crystal, case, functional, remark, result
single Cl atom inserted into amorphous Al60Ti40, "in one cell, at the most stable site, with nearby atoms Ti 2.31, Ti 2.36, Ti 2.40, Ti 2.43, Al 2.57 Å away", r²SCAN, "a most stable site has a host atom moved to another place, and a lower one may have been missed; a learned potential made the glass", "Cl vib. freq. (lowest of 3, fixed host) 225 cm-1; middle of the three Cl normal-mode frequencies in a rigid host 237 cm-1; chlorine vibrational wavenumber in the fixed host (highest of three modes) 366 cm-1"
single Cl atom inserted into amorphous Ta4N, "in one cell, at the most stable site, with nearby atoms Ta 2.47, Ta 2.54, Ta 2.64, Ta 2.64, Ta 2.70 Å away", r²SCAN, "a most stable site has a host atom moved to another place, and a lower one may have been missed; a learned potential made the glass", "Cl vib. freq. (lowest of 3, fixed host) 179 cm-1; middle of the three Cl normal-mode frequencies in a rigid host 222 cm-1; chlorine vibrational wavenumber in the fixed host (highest of three modes) 310 cm-1"
atomic chlorine incorporated interstitially just below the Si-terminated (110) facet of Mo3Si, "1.5 Cl atoms/nm², most stable site 2.15 to 4.3 Å deep", rev-vdW-DF2, -, "frozen-host frequency of the lowest-lying of the three vibrational modes of the chlorine atom 245 cm-1; second lowest of the three Cl normal-mode frequencies in a rigid host 357 cm-1; ν_max(Cl) (highest of 3 modes, fixed host) 433 cm-1"